When a Cl atom (bonded to Nb, and to Ir of the surface; one of 4 alike) of intact adsorbed NbCl5 on bare Ir(111) (coverage 0.98 per nm²) is calculated with r2SCAN ΔSCF on r2SCAN+rVV10 geometries (remark: its lab check passed, but had no case like this), the Cl 2p3/2 binding energy (referenced to the Fermi level, calibrated to one measured line) is 198.10 eV.

When an additional nickel atom in the amorphous Al2SiO5 matrix (charge state +2, EF at midgap, averaged over the lowest-energy site of each cell) is calculated with DD-PBE0 on r2SCAN geometries (remark: not checked against measurements; a learned potential made the glass), the solution energy (atomic Ni reference) is -3.45 eV.

When an isolated slab with 8 metal-atom layers built from bulk ferroelectric Pca21 Hf0.5Zr0.5O2 in the (011) orientation (polar c axis, layer-by-layer Hf/Zr ordering, 1 adsorbed NH3 per face per 37 Å² surface unit cell) is calculated with r2SCAN+rVV10 (remark: not checked against measurements; the bare film is only metastable; it may have no barrier to the lower form; sensitive to the arrangement of H; only metastable), the IE shift vs. bare film (from bulk Ev, avg. of both faces) is 0.33 eV.

We ran r2SCAN molecular dynamics on the recoil ejection of InBr from the surface of reconstructed amorphous InGaZnO4 with OH, then OH replaced by Br at 6.9 per nm² (single-trajectory MD, 8.896 eV recoil of the whole InBr group along the outward surface normal, 3 In-O and 2 In-Br bonds to the surface, In 1.83 Å below the highest atom, 1.16 nm² cell, 0 K, departing fragment including ligands taken along by the kicked atoms and excluding any that broke off) (remark: a learned potential made the glass) and found that its fragment magnetic moment from atomic-sphere integration, t = 20.04 fs is 0.00 Bohr magnetons, its fragment magnetic moment from atomic-sphere integration, t = 38.04 fs is 0.00 Bohr magnetons, its fragment magnetic moment from atomic-sphere integration, t = 59.04 fs is 0.00 Bohr magnetons, its fragment magnetic moment from atomic-sphere integration, t = 83.04 fs is 0.00 Bohr magnetons, its fragment magnetic moment from atomic-sphere integration, t = 116.04 fs is 0.00 Bohr magnetons and its fragment magnetic moment from atomic-sphere integration, t = 152.04 fs is 0.14 Bohr magnetons.

We ran HSE06-D3(BJ)//r2SCAN+rVV10 on the reaction O-Al(OiPr)2* + H2O → O-Al(OH)(OiPr)* + iPrOH (co-reactant's ligand exchange; following O-H* + Al(OiPr)3 → O-Al(OiPr)2* + iPrOH; the grafted Al is bonded to one O and one OH of the surface) on (101)-oriented alpha-cristobalite SiO2 with a silanol number of 4.9 OH/nm2 (all single silanols) (in-plane supercell area of 1.63 nm²) (remark: not checked against measurements) and found that its E(pre-reaction complex) − E(surface) − E(gas-phase reactant) is -1.00 eV, its overall reaction energy ΔE (isolated reactants → isolated products) is 1.11 eV, its reaction energy at the best site found, after byproduct desorption and relative to the separated reactants is 0.16 eV, its ΔE_rxn from separated reactants to products still adsorbed on the surface is -0.84 eV and its energy cost of releasing the product molecule from the surface into the gas phase is 1.95 eV.

We ran r2SCAN+rVV10//rev-vdW-DF2 on Al(CH3)2Cl adsorbed on Al-terminated D023-ZrAl3(110) (remark: the same calculation in rev-vdW-DF2 missed its lab check on binding energies; some starts fell apart, so it may be short-lived) and found that its Gibbs adsorption energy within the harmonic approximation at 200 °C and 10 Pa is -0.25 eV, its Gibbs adsorption energy within the harmonic approximation at 300 °C and 10 Pa is 0.03 eV and its Gibbs adsorption energy within the harmonic approximation at 400 °C and 10 Pa is 0.30 eV.

We ran ωB97M-V/SMD//B3LYP-D4 with no outer waters on the aqueous conversion of [Sc(C2H4NO2)2(H2O)3]⁺ (capped octahedral, singlet, ligand bound by 2 amine N and 2 carboxyl O) to [Sc(C2H4NO2)2(H2O)4]⁺ (dodecahedral, singlet, ligand bound by 2 amine N and 2 carboxyl O) (balanced by liquid water; ligand, in any protonation state: glycinate) (remark: not checked against measurements) and found that its standard free energy change ΔG° at 25 °C is 7.3 kJ/mol.

We ran r2SCAN on an O atom (bonded to 3 Ga; 3.50 Å from the defect) at interstitial H (charge +1; as a hydroxyl; nearest metals Ga at 2.4 Å, Ga at 2.8 Å, Ga at 2.8 Å, Zn at 2.8 Å and Ga at 2.9 Å) in amorphous In-Ga-Zn oxide (In:Ga:Zn = 1:2:1) (remark: such values missed their lab check; a learned potential made the glass; includes a lasting rearrangement of the glass) and found that its oxygen-17 quadrupolar coupling C_Q is 4.62 MHz and its quadrupole asymmetry parameter η is 0.58.

We ran r2SCAN+rVV10 on one triplet O2 molecule in Ga2O3 with an amorphous structure (remark: not checked against measurements; a learned potential made the glass; the search can miss sites where the gas takes an electron or reacts) and found that its solution energy at the most stable site (relative to the free gas, negative if bound, median of 5 cells) is 0.57 eV and its median solution energy over 5 cells with zero-point correction (most favourable site in each, relative to the free gas, negative if bound) is 0.62 eV.

We ran LAK with a full core hole on r2SCAN geometries on an O atom (neighbours Ga at 1.82 Å (which has 4 O), In at 2.08 Å (4 O), In at 2.17 Å (5 O); 2.42 Å from the defect) at an O vacancy (charge +2; the missing O was bonded to 3 In and 1 Ga; nearest metals Ga at 2.2 Å, In at 2.3 Å, In at 2.8 Å and Ga at 3.9 Å) in amorphous phase of In-Ga-Zn-O with 10:1:1 cation stoichiometry (remark: such values missed their lab check; a learned potential made the glass; includes a lasting rearrangement of the glass) and found that its O K-edge absorption onset shift relative to the same atom without the defect is -0.24 eV and its defect-induced shift of the same atom's O K-edge absorption centroid is -0.28 eV.

We ran LAK on r2SCAN geometries on a Ga atom (with a share of the trapped electrons; neighbours O at 1.90, 1.95 and 1.97 Å; nearest metal Ga at 2.46 Å; 1.67 Å from the defect) at an O vacancy (charge 0; the missing O was bonded to 3 Ga; nearest metals Ga at 1.4 Å, Ga at 1.7 Å, Ga at 2.0 Å, Ga at 3.3 Å and Ga at 3.7 Å) in amorphous phase of In-Ga-Zn-O with 1:4:1 cation stoichiometry (remark: such values missed their lab check; a learned potential made the glass; includes a lasting rearrangement of the glass) and found that its ⁷¹Ga quadrupolar coupling constant C_Q is -28.2 MHz and its quadrupole asymmetry parameter η is 0.83.

When a complex of a Zn-on-Al substitution and a Mg-on-Al substitution (Zn_Al–Mg_Al) in α-Al2O3 (R-3c) (charge 0, spin 1, about C1 symmetry, nucleus: O with 3 Al at 1.87 to 2.00 Å and 1 Zn at 2.05 Å, 2.63 Å from the atom with the most spin) is calculated with PBEsol on HSE06 geometries (remark: the sign means little, as η is near 1), the CQ(¹⁷O) is -2.82 MHz.

We ran r2SCAN+rVV10 on a shorted capacitor of wurtzite Al0.67Sc0.33N (0001) between Pt(111) electrodes (8 cation planes thick, ordered alloy with zigzag chains of the rarer cation, fcc Pt strained to fit the film, abrupt single-domain model, with W in place of the metal of the electrode's first plane at its top interface, polarized toward the top interface) (remark: not checked against measurements; an electrode reconstructed) and found that its out-of-plane electric field E_film (negative if opposed to the polarization P) is -1.6 MV/cm.

When Te_Sb at the Sb core of the 90° Shockley partial dislocation in Al1 Sb1 (F-43m) (Burgers vector 1/6⟨112⟩, line along ⟨110⟩, glide plane (111), core structure: glide set, with the double-period reconstruction, one defect per 17.5 Å of line) is calculated with HSE06 on r2SCAN geometries (remark: the same calculation in r2SCAN missed its lab check in Si; the core shifts or is rebuilt, so it depends on the defects' spacing; includes the potential of a charged line, which depends on the cell), the binding energy to the dislocation (positive = attractive) at a Fermi level 0.31 eV above the VBM is -0.11 eV and the binding energy to the dislocation (positive = attractive) at a Fermi level 1.01 eV above the VBM is 1.19 eV.

We ran r2SCAN on a Zn atom (bonded to 4 O; 2.41 Å from the defect) at interstitial H (charge +1; as a hydroxyl; nearest metals Zn at 2.4 Å, Zn at 2.4 Å, Zn at 2.5 Å, Zn at 2.6 Å and Zn at 2.7 Å) in amorphous In-Zn mixed oxide with a molar In-to-Zn ratio of 1:5 (remark: such values missed their lab check; a learned potential made the glass; includes a lasting rearrangement of the glass; the sign means little, as η is near 1) and found that its ⁶⁷Zn quadrupolar coupling constant C_Q is -25.2 MHz and its quadrupole asymmetry parameter η is 0.99.

When one Cl2 molecule on free-standing monolayer 1H-MoS2, vacancy of one Mo plus all six S neighbours (dissociative adsorption, chemisorbed) is calculated with r2SCAN+rVV10 (remark: one such state, which may not be the lowest), the theoretical HOMO–LUMO gap at the Γ point in a periodic sheet of 74 atoms is 0.33 eV.

We ran optB88-vdW//rev-vdW-DF2 on NH2 adsorbed on the Al/Cu-terminated (001) surface of η2-CuAl, indexed with b < c < a (remark: the same calculation in rev-vdW-DF2 missed its lab check) and found that its E_form using NH3 gas and H2 gas as references is -1.37 eV.

We ran r2SCAN on InAlP2:Ge (space group P-4m2) with Ge substituting 1.56% of P, [Ge_P] = 3.4×10²⁰ cm⁻³ (ordered alloy, periodically repeated neutral dopants, lattice constants fixed at the undoped r2SCAN values, no SOC) (remark: not checked against measurements) and found that its shift due to doping of the lowest-energy minority-spin level arising from the splitting of the valence band maximum (VBM) is -0.257 eV, its spectral weight of the lowest-lying minority-spin level derived from the valence-band edge is 8 %, its dopant-induced shift ΔE of the second-lowest sublevel of the minority-spin valence-band edge is -0.083 eV, its share of the valence-band-edge spectral weight in its second-lowest split component (minority spin) is 38 %, its doping-induced shift of the third-lowest level in the VB-edge splitting, minority-spin channel is 0.095 eV and its minority-spin spectral-weight fraction of the third-lowest VBM-derived level is 41 %.

We ran r2SCAN on r2SCAN+rVV10 geometries on intact adsorbed BH3 on hydroxylated m-HfO2(-111) slab with 2.3 singly coordinated and 2.3 bridge-bonded OH groups per nm² of surface (at a coverage of 0.76/nm²) and found that its ΔE_vac (adsorbate-covered minus adsorbate-free surface) is 0.21 eV.

We ran rev-vdW-DF2 on AlH3(N(CH3)3) adsorbed on Al/Cu-terminated θ-CuAl2(101) (remark: this method missed its lab check; a bond is so stretched that an adsorbate may be little more than its pieces) and found that its adsorption energy (negative values indicate binding) is -1.18 eV and its formation energy relative to Al(s), CH4(g), NH3(g) and H2(g) is 1.42 eV.

When thermal ALD of CoSi2 on Co/Si-terminated CoSi2(110) from Co(Me-amd)2, then SiH2Cl2 (doses: 10 Pa for 2 s then 100 Pa for 10 s, with 5 s purges, Me-amd: N,N'-dimethylacetamidinate) is calculated with a mean-field microkinetic model on RPBE//rev-vdW-DF2 (worse than guessing on published processes) (remark: this model missed its lab check; the model has no sink for the precursor's carbon, so any that stays limits growth; some by-products' volatility is assumed; saturation is unsure, as dense layers rebuild the surface; no growth of CoSi2; that may be false, as this functional puts deposition too far uphill), the net growth per cycle of cobalt at a deposition temperature of 100 °C is 0.00 atoms/nm², the net growth per cycle of silicon at a deposition temperature of 100 °C is 0.00 atoms/nm², the net growth per cycle of cobalt at a deposition temperature of 200 °C is 0.00 atoms/nm², the net growth per cycle of silicon at a deposition temperature of 200 °C is 0.00 atoms/nm², the net growth per cycle of cobalt at a deposition temperature of 300 °C is 0.00 atoms/nm² and the net growth per cycle of silicon at a deposition temperature of 300 °C is 0.00 atoms/nm².

When a C atom (bonded to 3 H and Al; one of 3 alike) of intact adsorbed AlMe3 on OH-covered 4H-SiC (0001) face (one OH per topmost silicon atom) (at a coverage of 1.02/nm²) is calculated with r2SCAN+rVV10 (remark: an idealized termination), the shortest C–H bond length is 1.09 Å, the largest bond length d(C–H) is 1.10 Å, the C-Al bond distance is 1.97 Å and the height above the topmost non-hydrogen atom of the adsorbate-free surface is 2.7 Å.

When Co migration by the vacancy mechanism in RhAl (Pm-3m) (on Rh's site, paired with a vacancy of Rh) is calculated with optB86b-vdW on r2SCAN geometries, the transition-state cobalt magnetic moment is 0 Bohr magnetons.

We ran r2SCAN on Sb migration by the vacancy mechanism in TiTaN2 (I41/amd) (an ordered alloy, on N's site, paired with a vacancy of N) (remark: not checked against measurements; activation energies built on it missed their lab check) and found that its migration barrier in all three dimensions is 2.81 eV and its maximum saddle-point energy of the dopant-moving jumps, with the lowest dopant–vacancy pair as zero is 1.28 eV.

We ran HSE06 on Ca on Al's site in wurtzite AlN (P63mc) (charge 0, spin 1/2, about Cs symmetry, nucleus: Al with 4 N at 1.86 to 1.94 Å, 1.94 Å from the atom with the most spin) and found that its ²⁷Al nuclear quadrupole coupling constant (NQCC) is 9.21 MHz, its η is 0.23, its Voronoi atomic spin population ρ is -0.001 electrons, its PAW-sphere s spin population of the atom is -0.002 electrons, its site-projected net spin of p character (PAW sphere) is -0.005 electrons and its d-projected spin magnetization within the atom's PAW sphere is 0.003 electrons.

When a large two-dimensional adatom island on the (111) face of Cu (Fm-3m) (non-reconstructed, 0 K Wulff construction using close-packed step edges of type A ((100)-like microfacet) and type B ((111)-like microfacet) plus the open edge running along [11-2]) is calculated with LDA on rescaled PBEsol geometries (remark: the same calculation in r2SCAN+rVV10 missed its lab check), the total length of open steps running along [11-2], normalised to the island perimeter is 2 %.

When intergranular diffusion of phosphorus along the Σ3(111)[1-10] symmetrical tilt boundary of bcc molybdenum is calculated with r2SCAN (remark: this method missed its lab check), the Em of the P interstitial/interstitialcy along [1-10] is 2.25 eV and the Em of the P interstitial/interstitialcy along [11-2] is 2.25 eV.

When a complex of a vacant B site and a C-on-B substitution (Va_B–C_B) in cubic BN (charge +1, Cs symmetry, atom: the defect's C, with 4 N as neighbours) is calculated with r2SCAN, the highest local vibrational mode (LVM) frequency with only this atom allowed to move is 956 cm-1, the Einstein-oscillator wavenumber ν̃_E for one atom vibrating along its second-stiffest axis in an otherwise rigid lattice is 948 cm-1 and the single-atom vibrational frequency in the softest direction with all other atoms frozen is 879 cm-1.

We ran r2SCAN ΔSCF on a complex of a Hf-on-Al substitution and a Ca-on-La substitution (Hf_Al–Ca_La) in rhombohedral perovskite LaAlO3 (charge 0, atom: O with 1 Al at 1.84 Å, 1 Hf at 2.00 Å, 1 Ca at 2.49 Å and 3 La at 2.75 to 3.07 Å, 2.0 Å from the defect) (remark: such values missed their lab check) and found that its O 1s core-level shift relative to the perfect crystal is 0.21 eV, its initial-state contribution to the O 1s core-level shift relative to the perfect crystal is 0.25 eV and its final-state relaxation contribution to the O 1s BE shift from the perfect-lattice value is -0.04 eV.

When HfO2 in the tetragonal P42/nmc structure with Gd replacing 6.25% of the cations, charge-balanced by vacancies on 1.56% of the O sites (in-plane lattice fixed to the polar phase's (001) plane at 0% biaxial strain, most stable orientation of this phase, one Hf30Gd2O63 special quasirandom structure) is calculated with LDA (remark: not checked against measurements; the tetragonal cell is distorted, and is tetragonal only on average), the intermediate pseudo-cubic cell parameter is 5.053 Å.

We ran r2SCAN+rVV10 on the reaction Ga-N-H* + Ti(NMe2)4 → Ga-N-Ti(NMe2)3* + HNMe2 (next cycle's ligand exchange; following N-H* + GaMe3 → N-GaMe2* + CH4 and then N-GaMe2* + NH3 → N-GaMe(NH2)* + CH4 and then N-GaMe(NH2)* + NH3 → N-Ga(NH2)2* + CH4; the grafted Ga is bonded to one N and one NH2 of the surface) on β-Si3N4(0001) surface with 6.0 NH2/nm² and 6.0 NH/nm² (in-plane supercell area of 1.50 nm²) and found that its highest occupied orbital energy E_HOMO of the unreacted slab (vacuum level at zero) is -4.48 eV, its position of the initial slab's lowest empty electronic state relative to E_vac is -0.74 eV and its surface-normal dipole of the simulation cell at the TS minus that of the surface before reaction (positive outwards) is -0.57 e Å.

We ran RPBE-D3//r2SCAN+rVV10 on BF3 on bare La2O3(0001) in its hexagonal polymorph (coverage 0.83 × 10¹⁴ cm⁻², molecular state) (remark: not checked against measurements) and found that its E_ads (negative for stable adsorption) is -1.92 eV.